Crystal  System  Theory  Remark  ΔEB(O 1s, initial state) with respect to the pristine-film O average [eV]  Defect-induced initial-state shift in the O 1s binding energy of the same atom [eV]
InGaZnO₄ quenched into the amorphous state at 270 K ps⁻¹  O atom (bonded to 2 In, 1 Ga and 1 Zn; 3.01 Å from the defect) at an O vacancy (charge 0; the missing O was bonded to 1 In, 1 Ga and 2 Zn; nearest metals In at 1.6 Å, Zn at 1.8 Å, Ga at 2.3 Å, Zn at 2.8 Å and Ga at 3.4 Å)  DFT (r2SCAN)  not checked against measurements; a learned potential made the glass; with the core hole its sign may differ  -0.39  -0.40